Simulation summary

[r2SCAN] BaZr(PO4)2 (P-3m1): net magnetic moment μ = 0.0 μB/atom
[r2SCAN] ZrTi5Al3 (P-6m2) (remark: the magnetic order is undecided): net magnetic moment μ = 0.0 μB/atom
[r2SCAN] V3(BO3)2 (Pnnm): net magnetic moment μ = 0.0 μB/atom
[PBE] Sc2Ti3B4N3 (P-3m1): net magnetic moment μ = 0.0 μB/atom
[r2SCAN] HfTi2Ni9 (R-3m): net magnetic moment μ = 0.0 μB/atom
[PBE] CrSCl (P1): net magnetic moment μ = 1.0 μB/atom
[r2SCAN] Li4PbO4 (P-43m): net magnetic moment μ = 0.0 μB/atom
[r²SCAN+rVV10] α-RbN3: net magnetic moment μ = 0.0 μB/atom
[r2SCAN] Sr5BiNi2O10 (I4/mmm): net magnetic moment μ = 0.1 μB/atom
[HSE06] Rb3IO5 (Cmcm): net magnetic moment μ = 0.0 μB/atom
[r2SCAN] Zr2CS (R3m): net magnetic moment μ = 0.0 μB/atom
[r2SCAN] LiCu2Ga (Fm-3m): net magnetic moment μ = 0.0 μB/atom
[r2SCAN] spinel CaFe2O4: net magnetic moment μ = 0.0 μB/atom
[r2SCAN] SrPdO3 (Pnma): net magnetic moment μ = 0.0 μB/atom
[PBE] ZrTiB4 (P6/mmm): net magnetic moment μ = 0.0 μB/atom
[r2SCAN] URh2As2 (P4/nmm): net magnetic moment μ = 0.1 μB/atom
[r²SCAN+rVV10] ZrOCl2 (P63/mmc): net magnetic moment μ = 0.0 μB/atom
[r²SCAN+rVV10] CsBiHf2O6 (R3m): net magnetic moment μ = 0.0 μB/atom
[r²SCAN+D4] B2S3Cl2 (P21): net magnetic moment μ = 0.0 μB/atom
[PBE] LiScS2 (I41/amd): net magnetic moment μ = 0.0 μB/atom
[r²SCAN+rVV10] Al3RhO6 (C2): net magnetic moment μ = 0.0 μB/atom
[PBE] Ho2Ir5B2 (R-3m) (remark: 4f moments left out): net magnetic moment μ = 0.0 μB/atom
[r²SCAN+U] CoSbOF5 (P2/c): net magnetic moment μ = 0.0 μB/atom
[r2SCAN] Ba2YGaTe5 (Cmc21): net magnetic moment μ = 0.0 μB/atom
[r2SCAN] Fe2TiAl (P4/mmm): net magnetic moment μ = 0.0 μB/atom [experiment: Fe2TiAl (phase not stated): saturation moment per atom 0.0275 μB (4.2 K)]
[r²SCAN+rVV10] C2H7N (P21/c): net magnetic moment μ = 0.0 μB/atom
[r²SCAN+rVV10] Na2Sr(OH)2S·6H2O (Pm): net magnetic moment μ = 0.0 μB/atom
[r2SCAN] Na3Tl5S8 (P422): net magnetic moment μ = 0.0 μB/atom
[r²SCAN+rVV10] AgAuO2 (I41/amd): net magnetic moment μ = 0.0 μB/atom
[r²SCAN+U+rVV10] CsTi2ICl4 (C2/m): net magnetic moment μ = 0.0 μB/atom
[r²SCAN+rVV10] CsNaTiO3 (Cmcm): net magnetic moment μ = 0.0 μB/atom
[PBE] CeNi11Sb (Imm2): net magnetic moment μ = 0.1 μB/atom